DFT results

bare wurtzite ZnO(10-10), C atom (in C2H5; bonded to 3 H and C) of the adsorbed product of the step ZnEt2 → ZnEt* + Et*, coverage 0.75 per nm² | r2SCAN on r2SCAN+rVV10 geometries (remark: the product may have lower forms) | ground-state Bader charge of C: 0.01 e | Bader atomic charge q(C) in the core-hole final state, hole charge counted: -1.11 e | gain in QTAIM electron population of the adsorbate due to the core hole (exaggerates the charge transfer): 0.23
tetragonal SrTiO3 (I4/mcm), Os on Ti's site, net spin 3 μB at charge +1 and 2 μB at charge 0 | HSE06 hybrid DFT (remark: depends on the cell's size; may include a distortion of the host itself) | configuration-coordinate difference ΔQ between the q = +1 and q = 0 equilibrium geometries: 1.47 amu^½ Å | ΔR_max between charge states +1 and 0: 0.08 Å
the reaction CH3CHCH2N(CH3)CH3* → CH3CHCHN(CH3)CH3* + H* on Al/Cu-terminated θ-CuAl2(101) | rev-vdW-DF2 | breaking C-H bond distance at the TS: 1.66 Å | imaginary frequency of the transition state (magnitude, rigid slab): 659 cm⁻¹ | q_Bader(ads) at the TS: -0.62 e | zero-point energy correction to the forward activation energy: -0.21 eV
Rh(111) surface carrying 5.4 adsorbed iodine atoms per nm², with no termination before adsorption, 0.75 nm² cell | r2SCAN+rVV10 (remark: from a provisional projection; r2SCAN+rVV10's magnetism here may be an artefact) | pre-modification mean ICOHP of the Rh-Rh back bonds that survive, at surface Rh that becomes bonded to 1 added I: -1.27 eV | post-modification mean ICOHP of surviving Rh-Rh back bonds at surface Rh bonded to 1 added I: -1.22 eV
MgAl2O4 spinel (Fd-3m), Ce on Al's site | r2SCAN with HSE06 band edges (remark: not checked against measurements) | ZPL (h⁺ capture at q = 0): 4.19 eV | relaxation energy E_rel (hole capture, initial charge 0): 1.20 eV | mean phonon energy ħω for hole capture at q = 0: 77 meV | lower bound on the HR factor for hole capture at charge 0: 15.6 | classical barrier for nonradiative hole capture in charge state 0: 1.85 eV | full width at half maximum of the emission band at 300 K for hole capture at charge 0: 0.76 eV
wurtzite-phase AlN (0001) layer between two grounded Ti-terminated TiN (111) contacts, 8 cation planes thick, rock-salt TiN strained to fit the film, abrupt single-domain model, with 1/3 N removed for each outermost cation at its top interface | r2SCAN+rVV10 (remark: not checked against measurements; sensitive to spin; such voltages were far off in lab checks, mostly with the wrong sign) | internal bias voltage at zero displacement field (top minus bottom electron barrier height): -0.73 V
amorphous In-Ga-Zn-O (In:Ga:Zn = 2:1:3), Ga atom (bonded to 5 O at 1.83 to 2.13 Å), defect-free, quenched sample 6 | r2SCAN meta-GGA (remark: such values missed their lab check; a learned potential made the glass) | ⁷¹Ga quadrupole coupling C_Q (eQV_zz/h): -22.5 MHz | η (EFG): 0.30
hydroxylated m-HfO₂(1̄11) (2.3 terminal OH nm⁻², 2.3 bridging OH nm⁻²), reaction O-ZnEt* + H2O → O-Zn(OH)* + C2H6 (co-reactant's ligand exchange; following O-H* + ZnEt2 → O-ZnEt* + C2H6; the grafted Zn is bonded to one O and one OH of the surface), 1.31 nm² cell | r2SCAN+rVV10 | zero-point energy correction to the activation energy from the adsorbed state: -0.12 eV | ZPE correction to the apparent activation barrier, measured from the separated reactants: -0.01 eV | ZPE correction to the adsorption energy of the unreacted adsorbed state: 0.12 eV | zero-point energy correction to the reaction energy from the separated reactants to the separated products: 0.10 eV
amorphous Ga₂O₃, Ga atom (with a share of the trapped electrons; neighbours O at 1.85, 1.89 and 1.92 Å; nearest metal Ga at 2.41 Å; 5.18 Å from the defect) at interstitial H (charge -1; as a hydroxyl; nearest metals Ga at 2.4 Å, Ga at 2.6 Å, Ga at 2.8 Å, Ga at 2.8 Å and Ga at 2.9 Å) | LAK on r2SCAN geometries (remark: such values missed their lab check; a learned potential made the glass; metals trap two of the electrons) | ⁷¹Ga quadrupole coupling C_Q (eQV_zz/h): -23.1 MHz | η (EFG): 0.74
anatase TiO₂, N(O)–N(O) pair, charge -1, spin 1/2, about C1 symmetry, nucleus: O with 3 Ti at 1.92 to 2.00 Å, 2.75 Å from the atom with the most spin | PBEsol on HSE06 geometries (remark: this charge is never the stable one) | Fermi contact hyperfine coupling a_iso of ¹⁷O: -6.96 MHz | A_dip(¹⁷O) (A∥ = A_iso + 2A_dip): -6.79 MHz | ¹⁷O CQ: -0.70 MHz | Voronoi spin population of the atom: 0.043 electrons
Si(100)-(2×1), with one NH2 and one H on each dimer, and every NH2 on the same side of the row, reaction N-H* + Ti(NMe2)4 → N-Ti(NMe2)3* + HNMe2 (first ligand exchange), 1.18 nm² cell | rev-vdW-DF2//r2SCAN+rVV10 (remark: not checked against measurements) | E(pre-reaction complex) − E(surface) − E(gas-phase reactant): -0.66 eV | energy of reaction ΔEr (reactants and products both separated): -0.50 eV | pre-desorption reaction energy E_rxn (vs. separated reactants): -0.54 eV | energy required to desorb the gaseous product: 0.04 eV
splitting of the germanium–oxygen bond of Ge(OH)₃-OSiH₃, a cluster mimicking the oxide formed from SiGe, by a water molecule in aqueous solution, 6 further explicit waters, in pure water, associative path | LC-ωPBE-D3(BJ)/SMD//B3LYP-D4 (remark: this method missed its lab check) | G_rel of the product complex (25 °C, reference: infinitely separated reactants): 21.2 kJ/mol